compound	space group	theory	result	experimental value
(101)-oriented Zn4Cu2LaCa3Sr2Si6 surface	C2/m	DFT-r2SCAN	workfunction 3.55 eV	-
NaSiO4H3	R-3	the RPA on parting layers (on PBEsol's orbitals, with r2SCAN+rVV10's spacing and relaxation)	ACFDT-RPA exfoliation energy E_exf 144.5 meV/Å^2	-
lanthanum yttriate	R-3	DFT-r2SCAN	formation energy -3.72 eV atom⁻¹	-
CaNaSbO4	Pnma	DFT-r2SCAN	shear modulus 62 GPa; E-modulus 155 GPa	-
strontium niobium selenide SrNb2Se4	Cmm2	r2SCAN+rVV10	net magnetic moment μ 0.00 μB per atom	-
carborundum	P63	a calculation of effective masses (r2SCAN on HSE06's structure, without spin-orbit coupling)	electron DOS mass 0.66 m_e; DOS effective mass md* for holes 0.84 m_e; average hole effective mass 0.67 m_e; minimum CB to CB+1 separation ΔE_min around the CBM 0.72 eV; minimum directional electron effective mass 0.32 m_e; effective electron mass mn* in the direction of largest mass 0.48 m_e	SiC (6H, P63mc): hole mass = 1 m_e; SiC (phase not stated): electron mass = 0.6 m_e
CdMgGeTe4	I-4	r2SCAN+rVV10	K0 31 GPa	-
Y16CuSi11	P-4	DFT-r2SCAN	shear modulus 41 GPa; E-modulus 103 GPa	-